First-principles data

At the r2SCAN+D4 level, SrCdZnAs2 (P3m1, no. 156) (under biaxial strain of +3% in the (0001) plane) shows a cell volume per atom of 24.9 Å3/atom.
According to MACE-MPA-0 (machine-learned potential), Ge5C (Imm2, no. 44) has a cell volume per atom of 18.7 Å3/atom.
At the PET-MAD-S 1.6+D3(BJ) (machine-learned potential) level, HfZrS4 (P2/m, no. 10) (+6.75% [010]/[100] shear strain) shows an energy difference ΔE with respect to the unstrained lattice of 2.481 meV atom⁻¹ and a shear stress of 0.487 GPa.
According to PBE+D3(BJ), W2SSe3 (P2/m) (+2% biaxial strain in the (001) plane, other dimensions held) has an energy difference ΔE with respect to the unstrained lattice of 11.36 meV atom⁻¹ and an average of the two in-plane principal stresses (tension taken as positive) of 4.641 GPa.
According to MACE-MPA-0 (machine-learned potential), In2GaP3 (Imm2, no. 44) (+2.25% [010]/[001] shear strain) (remark: without LO-TO splitting) has a highest phonon wavenumber at q = 0 (without LO–TO splitting) of 333 cm^-1.
At the revPBE level, PbGeCO (R3m, no. 160) (remark: doubtful: it includes the strain energy of another functional's geometry) shows a formation energy per atom of 0.39 eV atom⁻¹.
According to PBEsol, ZrSiO4 (Cmmm) has a density of 4.927 g/cm³, an average nearest-neighbor distance of 1.853 angstrom, a unit cell dimension a of 6.372 angstrom, a unit-cell edge length b of 6.552 angstrom, a c of 2.959 angstrom and a mean bond length between the Si site and its 6 nearest neighbours of 1.844 angstrom. Measurements on ZrSiO4 (phase not stated) find a density of 4.7 g/cm³.
According to MACE-MPA-0 (machine-learned potential), CoRuAl2 (P4/mmm, no. 123) (under uniaxial strain of +3% in the [001] direction) has an energy difference ΔE with respect to the unstrained lattice of 9.037 meV atom⁻¹ and a longitudinal stress in uniaxial tension (+) or compression (−) of 7.268 GPa.
At the MACE-MPA-0 (machine-learned potential) level, TiFe3N (Pm-3m) shows a formation energy per atom of -0.28 eV atom⁻¹.
According to PBE, Hf3P2Se2S (Amm2, no. 38) (at p = 4.5 GPa) has a longest Se bond length in the first coordination shell of 2.601 angstrom and a relative change in volume ΔV/V0 of -4.409 %.
At the HSE06@PBE level, AsNbO4 (Cmmm, no. 65) shows a calculated band gap of 1.34 eV.
According to SevenNet-l3i5 (machine-learned potential), Cu2Ag4GaSi (R-3m, no. 166) has a min. optical phonon freq. at Γ (imag. as negative) of 27.31 cm^-1.